DFT results

* As₂B₄InN₃ (Cm): PBEsol+D3(BJ) (remark: doubtful: the gap is so narrow that the bands may be crossed or inverted) computed E_g^dir 0.830 eV
* HfO₄V (Pc), at a pressure of 4 GPa: PBE net magnetization 0.17 Bohr magnetons per atom
* Mg3Zn2O5 (C2/m), -1.6% biaxial strain in the (001) plane: PBE longest Mg–neighbour distance in the first coordination sphere 2.155 Å, relative change in the (001) interplanar spacing 1.273 %
* HfSe₄Sn (R3̄m), at a pressure of 6 GPa: r2SCAN cell parameter a 4.989 Å, c 17.91 Å, mass density 7.911 g/cm³, mean distance to the closest neighbouring atom 2.705 Å, mean Sn-site bond distance (CN = 8) 2.890 Å
* Mo2SiGe3 (Pm), at 15 GPa: r2SCAN average volume per atom 14.3 Å^3/atom
* Sc4AlN5 (I4/mmm), at 5 GPa: r2SCAN average volume per atom 10.6 Å^3/atom
* BiO₆SbSr (P312): PBEsol directional harmonic mean hole mass ⟨1/m_h*⟩⁻¹ 3.723 mₑ
* As₂In₄PSb (P3m1), ordering with P3m1 symmetry, 20% of pairs unlike: r2SCAN average volume per atom 29.4 Å^3/atom
* BaCaTi2O6 (Imm2), -1% uniaxial strain along [100]: PBE average volume per atom 12.6 Å^3/atom
* hcp lithium (P6₃/mmc), +2.4% biaxial strain parallel to (112̄0): optB88-vdW density of states N(E) averaged over approximately E_F ± 0.2 eV 0.489 states/eV per atom, average Fermi velocity 8.023 10⁵ m/s, energy difference ΔE with respect to the unstrained lattice 1.975 meV atom⁻¹, avg. in-plane stress (+ = tension) 0.657 GPa
* In8P5As2Sb (R3m): vdW-DF-C09 formation energy from the elements -0.13 eV/atom
* MoTi (Cmmm): LDA density of states N(E) averaged over approximately E_F ± 0.2 eV 1.213 states/eV per atom, average Fermi velocity 4.422 10⁵ m/s
* TaNb2Se6 (C2/m), +3% biaxial strain in the (001) plane: PBE+D3(BJ) cell parameter a 18.43 Å, unit-cell parameter b 3.533 Å, c 6.021 Å, mass density 7.120 g/cm³, mean distance to the closest neighbouring atom 2.586 Å, smallest first-neighbour distance of niobium 2.568 Å
* Ba₂O₆TiZr (Pmm2), ε_[001] = -0.75%, uniaxial: LAK computed E_g^dir 3.228 eV
* tin dioxide (I4₁/amd), using the TiO₂ cell parameters: PBE mean distance to the closest neighbouring atom 1.940 Å, mean Sn-site bond distance (CN = 6) 1.974 Å
* GeO₄Si (Cc): r2SCAN (remark: doubtful) directional harmonic mean hole mass ⟨1/m_h*⟩⁻¹ 7.167 mₑ